Simulation summary

formula	case	functional	remark	result
methylated a-SiO2 (SiOCH model) with 2.8 Si-CH3 and 1.4 OH per nm²	reaction O-H* + Hf(MeCp)2Me(OMe) → O-Hf(MeCp)2(OMe)* + CH4 (Hf(MeCp)2Me(OMe) = methoxo(methyl)bis(methylcyclopentadienyl)hafnium), 1.45 nm² periodic slab model	rev-vdW-DF2//r2SCAN+rVV10	r2SCAN+rVV10 missed its lab check on barriers; one patch of a glass that a learned potential made; the slab may have a lower form	activation barrier relative to the adsorbed state 0.85 eV; transition-state energy relative to the separated reactants -0.14 eV
Si3N4(0001) (β phase) covered by NH2 at 6.0 per nm² and NH at 6.0 per nm²	etch step (*N)2(*NH)SiF + H2O(g) + H2O(g) → (*N)2SiF(OH)···*NH2 + H2O(g) (H2O adding across the Si-N back bond (to *NH), with a second H2O as the proton's relay), in-plane supercell area: 1.50 nm2	RPBE//r2SCAN+rVV10	r2SCAN+rVV10 missed its lab check on barriers; a lower path may exist	E_a from the adsorbed state 2.15 eV; transition-state energy relative to the separated reactants 1.80 eV; E_TS − E_products(ads) 0.68 eV
2×1-reconstructed clean Si(001)	reaction PH3(g) → PH2* + H* (dissociative adsorption) at facing atoms of two dimer rows (bare Si and bare Si), 2.36 nm² simulation cell	HSE06-D3(BJ)//r2SCAN+rVV10	r2SCAN+rVV10 missed its lab check on barriers; a state with two lone dangling bonds may have a lower, spin-polarized form	E_a from the adsorbed state 0.49 eV; transition-state energy relative to the separated reactants -0.93 eV; activation energy for the back reaction 1.23 eV
amorphous HfO2 film surface with an areal OH density of 6.7/nm²	reaction C6H13S* + H* → HexSH at a full inhibitor layer of hexanethiol (bound by HexSH + OH* → C6H13S* + H2O; 4.2 per nm²), 1.19 nm² periodic slab model	rev-vdW-DF2//r2SCAN+rVV10	r2SCAN+rVV10 missed its lab check on layers' densities and losses; one patch of a glass that a learned potential made	activation barrier 0.36 eV; ΔE_rxn (adsorbed products) 0.14 eV; reaction energy with products at infinite separation 1.17 eV; by-product desorption energy 1.03 eV